Calculated properties

crystal  symmetry  experiment  theory  result
Cu3Fe3O8  R-3m  -  r²SCAN  ρ_calc 5.65 g cm⁻³; energy relative to competing phases 34 meV/atom; cohesive energy (E_coh) 4.66 eV/atom; total density of states (TDOS) at EF 0.43 per eV per atom
Cs2CdTcBr6  Fm-3m  -  r²SCAN  ρ_calc 4.66 g cm⁻³; energy relative to competing phases 129 meV/atom; cohesive energy (E_coh) 2.91 eV/atom
CrNbVO6  Pna21  -  r2SCAN+U  ρ_calc 5.20 g cm⁻³; energy relative to competing phases 4 meV/atom
La4O4Se3  P-1  La4O4Se3 (Amm2): density = 6.19 g/cm³ (single crystal, directly measured density)  r2SCAN+rVV10  ρ_calc 6.16 g cm⁻³; energy relative to competing phases 9 meV/atom; cohesive energy (E_coh) 6.46 eV/atom
Au3Zn  I4/mmm  -  r²SCAN  ρ_calc 16.38 g cm⁻³; energy relative to competing phases 15 meV/atom; cohesive energy (E_coh) 3.07 eV/atom; total density of states (TDOS) at EF 0.22 per eV per atom
Na7Sb6S13  C2/m  -  r2SCAN+rVV10  ρ_calc 3.76 g cm⁻³; energy relative to competing phases 52 meV/atom; cohesive energy (E_coh) 3.27 eV/atom; total density of states (TDOS) at EF 0.27 per eV per atom
Na2Tl3MnO4  P1  -  r²SCAN  ρ_calc 6.91 g cm⁻³; energy relative to competing phases 182 meV/atom; cohesive energy (E_coh) 3.51 eV/atom
Na2MnTeO6  P-31c  -  r2SCAN+U  ρ_calc 4.53 g cm⁻³; energy relative to competing phases -67 meV/atom